First-principles data

LAK on r2SCAN geometries predicts that an O atom (bonded to 2 In and 1 Ga; 3.47 Å from the defect) at an O vacancy (charge 0; the missing O was bonded to 2 In and 1 Ga; nearest metals Ga at 1.6 Å, In at 1.7 Å, In at 2.7 Å, In at 2.9 Å and Ga at 3.4 Å) in amorphous indium-gallium oxide (1:2 In:Ga) (remark: such values missed their lab check; a learned potential made the glass) has a C_Q (e²qQ/h) of ¹⁷O of 5.77 MHz.
HISS predicts that a regular C-C bond with added H and OH near the interface of SiO2 on the polar faces of 4H-SiC (model 4) (1.1 Å into the 4H-SiC from interface 1, the Si face, (0001), of 4H-SiC against SiO2) (remark: one site in one model; a lower structure may be missing; the defect moves or rebonds away from this site; a nearby site is lower; a lower state of another sort isn't counted; its depth differs with its charge; the same calculation in HSE06 missed its lab check) has a +2/+1 trap level above the valence band edge of 4H-SiC of 1.24 eV.
r2SCAN+rVV10 predicts that the reaction Ga-N-H* + SiH2I2 → Ga-N-SiH2I* + HI (next cycle's ligand exchange; following N-H* + GaMe3 → N-GaMe2* + CH4 and then N-GaMe2* + NH3 → N-GaMe(NH2)* + CH4 and then N-GaMe(NH2)* + NH3 → N-Ga(NH2)2* + CH4; the grafted Ga is bonded to one N and one NH2 of the surface) on β-Si3N4(0001) with 6.0 NH2 and 6.0 NH per nm² (1.50 nm² cell) has a theoretical electronic gap of the thin slab model with its surface states prior to the reaction step of 3.76 eV and a theoretical E_LUMO − E_HOMO of the thin slab after the step (surface states counted, any volatile product removed) of 3.84 eV.
RPBE predicts that a 2-atom Re cluster on Ag(111) (lowest form found, unreacted with the surface) (remark: the same calculation in r2SCAN+rVV10 missed its lab check) has a per-atom dissociation energy of the supported cluster into isolated adatoms of 1.49 eV, an energy required to detach a single atom from the cluster onto the bare surface as an isolated adatom of 2.97 eV, an E_f/atom, referenced to the bulk metal of 4.12 eV and a cluster binding energy per atom with respect to atoms in vacuum (> 0 if bound) of 2.93 eV.
HSE06 gives a nitrogen substitutional on oxygen in hexagonal lanthanum oxide (P3̄m1) (net spin 0 μB at charge +7 and 1 μB at charge +6, in a metastable form at charge +6) (remark: it has rearranged away from the named sites; one charge is never the lowest (negative U); an unsure charge correction; such energies were too low in their lab check) a vertical photoluminescence energy for electron capture at charge +7 of 0.38 eV and an E_opt (vertical), electron photoionization to the conduction band from charge +6 of 2.70 eV.
r2SCAN on r2SCAN+rVV10 geometries predicts that a C atom (bonded to 3 H and C; one of 6 alike) of intact adsorbed Ti(OiPr)4 on bare C54-TiSi2(001) (coverage 0.64 per nm²) (remark: the thin slab distorts; the surface is metastable, as it has a lower form) has a Bader atomic charge q(C) in the electronic ground state of 0.05 e and a max–min spread in initial-state C 1s chemical shifts among like atoms of 0.10 eV.
r²SCAN gives an O atom (bonded to 4 In; 3.17 Å from the defect) at interstitial H (charge -1; as a hydroxyl; nearest metals In at 2.3 Å, In at 2.4 Å, In at 2.7 Å, In at 2.9 Å and In at 2.9 Å) in amorphous indium-gallium oxide (3:1 In:Ga) (remark: such values missed their lab check; a learned potential made the glass; metals trap two of the electrons, and in HSE06 such forms are almost never as stable as charge +1) a C_Q (e²qQ/h) of ¹⁷O of 1.80 MHz and a η (EFG) of 0.75.
PBEsol gives the band of the skeletal bend at N bonded to two C and Si (mixed with the skeletal bend at Si bonded to two C, N and O; one mode per cell) at the reacting site after the step O-H* + SiMe3(NEt2) → O-SiMe2(NEt2)* + CH4 on amorphous SiO2 with 4.1 OH per nm² (1.5 nm² cell) (remark: not checked against measurements; one small patch, and a learned potential made the glass; the product may have lower forms) an infrared band strength per cell for out-of-plane polarisation of 17 km/mol.
HSE06 ΔSCF on r2SCAN geometries predicts that amorphous gallium-zinc oxide (2:1 Ga:Zn) (defect-free, quenched sample 7) (remark: such values missed their lab check; a learned potential made the glass) has a change in the average O 1s − Ga 2p binding energy difference relative to crystalline β-Ga₂O₃ of -0.07 eV and an offset of the average oxygen 1s minus zinc 2p binding-energy difference from the crystalline ZnO value of 0.12 eV.
r2SCAN+rVV10 gives a surface Ta atom (bonded to 3 N, and to 2 O of the adsorbate; level with the adsorbate-free surface's top heavy atom) beside reacted hexafluoroacetylacetone (enol) (split into C5HF6O2 (on Ta) and H (on Ta)) on bare θ-TaN(0001), ending in Ta (coverage 1.12 per nm²) (remark: the surface is metastable, as it has a lower form; other products may be lower) a shortest Ta–N bond length of 2.21 angstrom, a longest Ta-N bond distance of 2.26 angstrom, a shortest surface–adsorbate Ta–O distance of 2.11 angstrom and a longest Ta–O bond length to the adsorbate of 2.12 angstrom.
r²SCAN gives bulk SiGe (F-43m) in which 3.12% of the germanium sites are occupied by zinc (impurity density 7.3×10²⁰ cm⁻³) (ordered alloy, periodic array of neutral dopants, at the undoped r2SCAN lattice, no spin-orbit coupling) (remark: not checked against measurements) a dopant-induced energy shift of the lowest-lying state split from the valence-band edge of -0.673 eV, a SW of the lowest VBM sublevel of 13 %, a valence band edge shift due to doping (second split component from the bottom) of 0.251 eV and a spectral weight (SW) of the second lowest of the levels split from the top of the valence band of 85 %.
PBEsol gives Re_W at a ⟨100⟩-type edge dislocation in tungsten (Im3̄m) (Burgers vector ⟨100⟩, line along ⟨011⟩, glide plane (011), one defect per 8.9 Å of line) (remark: the same calculation in r2SCAN missed its lab check) an Eb to the dislocation, positive if attractive of 0.76 eV.
r2SCAN on HSE06 geometries gives Ca on Al's site next to a vacancy of O in alpha-Al2O3 (R-3c) (charge +2, spin 1/2, about C1 symmetry, nucleus: Al with 6 O at 1.83 to 1.97 Å, 1.89 Å from the atom with the most spin) a ²⁷Al quadrupolar coupling constant of -1.95 MHz and an atomic spin population (Voronoi partitioning) of -0.007 electrons.
RPBE-D3//r2SCAN+rVV10 gives MoF6 adsorbed on aminated monoclinic HfO2(001), with 3.8 bridging NH2 and 3.8 bridging OH per nm² (coverage 0.95 per nm², intact) (remark: not checked against measurements; the surface is metastable, as it has a lower form; at best metastable, as a reacted form is lower in r2SCAN+rVV10) an energy of adsorption, negative when adsorption is favorable of -0.54 eV.
RPBE on rescaled rev-vdW-DF2 geometries predicts that interstitial Cl in the subsurface of Co/Si-terminated CoSi₂(110) (1.2 Cl atoms/nm², most stable site up to 2.15 Å deep) (remark: the same calculation in rev-vdW-DF2 missed its lab check on pure metals; metastable, as a structure with a displaced host atom lies over 1 eV lower) has an absorption energy of chlorine with respect to gaseous HCl minus half a molecule of H₂ (negative values are exothermic) of 5.78 eV and a ΔE relative to on-surface Cl of 6.45 eV.
LAK ΔSCF on r2SCAN geometries gives a Hf atom (bonded to 5 O at 2.02 to 2.19 Å, 1 F at 2.24 Å and 1 N at 2.70 Å; bonded to the added F; 2.7 Å into the amorphous HfO2 from the electrode's outer plane) at interstitial F (1.7 Å into the amorphous HfO2 from the electrode's outer plane) in a stack of amorphous HfO2 between TiN(001) electrodes (remark: atoms' shifts narrowly missed their lab check; one small model of the interface; the stack has a lower, rebuilt form; includes a wider rearrangement of the stack; atoms move off their sites; without the defect, a final state screened by an electron from the metal, up to 1 eV under the poorly screened one; a final state screened by an electron from the metal, up to 1 eV under the poorly screened one; the frozen core made Hf's shifts 21% too large in test molecules) a defect-induced shift in the Hf 4f binding energy of the same atom of 1.24 eV.
PBEsol predicts that W on Ni's site next to a vacancy of Ni in Ni (Fm-3m) (in the lowest form on its migration path) (remark: the same calculation in RPBE missed its lab check) has an isotropic elastic dipole (positive for lattice expansion) of 1.5 eV.
optB86b-vdW on r2SCAN geometries predicts that vacancy-assisted calcium migration in tantalum disilicide (P6₂22) (on Si's site, paired with a vacancy of Si, rich limits set by the pure elements or spontaneous vacancies, ignoring other compounds) (remark: the same calculation in r2SCAN missed its lab check; diffusion in real samples may be far faster) has an activation energy of diffusion with equilibrium vacancies, Ta-rich of 1.91 eV and an activation energy of diffusion with equilibrium vacancies, Si-rich of 2.59 eV.
r2SCAN+rVV10 predicts that (0001)-oriented wurtzite Al₀.₈₆B₀.₁₄N between short-circuited silicon-terminated CoSi₂(111) electrodes (8 cation planes thick, ordered alloy with zigzag chains of the rarer cation, fluorite-type CoSi2 strained to fit the film, abrupt single-domain model, planes counted from the interface that the polarization points away from) (remark: not checked against measurements; the electrode is strained by up to 7.1%; an electrode reconstructed) has a DOS at the Fermi level in cation layer 7 of 0.0018 per eV per cation and a DOS at the Fermi level in cation layer 8 of 0.024 per eV per cation.
PBEsol ΔSCF on r2SCAN+rVV10 geometries predicts that a Cl atom (bonded to Cl) of intact adsorbed Cl2 on clean AlN(101̄0) (coverage 1.08 per nm²) (remark: not checked against measurements; at best metastable, as a reacted form is lower) has a ΔBE(Cl 2p3/2) vs. Cl bonded to Cl in Cl₂(g) of -5.52 eV.
r2SCAN with HSE06 band edges predicts that Rh on Y's site in YAl3N4 (Cm) (an ordered alloy) (remark: less sure for a partly filled d or f shell; the host's gap may be too narrow) has a (2+/+) level relative to the valence band maximum of 1.00 eV, a (2+/+) level's depth below the conduction band minimum of 2.71 eV, a (+/0) level relative to the valence band maximum of 1.89 eV, a donor ionization energy (+/0) of 1.82 eV, an acceptor ionization energy (0/−) of 2.59 eV and a (0/−) level's depth below the conduction band minimum of 1.12 eV.
rev-vdW-DF2 gives the cyclic adsorbate cyclo[CH₂CH₂CH₂CHCH] on an Ir(100) slab a d(C_ads–Ir_surf), shortest of 2.13 angstrom, a maximum C–C bond distance in the adsorbate of 1.53 angstrom and a C–H bond distance in the adsorbate of 1.14 angstrom.
RPBE on rescaled rev-vdW-DF2 geometries predicts that Mo substituting for one Al atom in the outermost atomic layer of Al-terminated NiAl(100) (remark: the same calculation in rev-vdW-DF2 missed its lab check on pure metals) has an E_seg (vs. equivalent site 5.7 Å deep, negative when this site is preferred) of -0.40 eV.
HSE06//r2SCAN+rVV10 gives the reaction H2O(g) → O(surface) + H2(g) on Ge(111), with one Cl on each top Ge atom, after adsorbing 7.2 O per nm² (1.25 nm² cell) (remark: r2SCAN+rVV10 missed its lab check on metals; a rebuilt layer, which a real surface needn't reach) a cumulative average reaction energy up to this coverage, starting from zero of 0.58 eV.